CuC12As4N12F31 (P1, triclinic), (-111) surface plane
functional: r²SCAN+rVV10
remark: perhaps lowered by a distortion
surface energy: 0.21 J/m²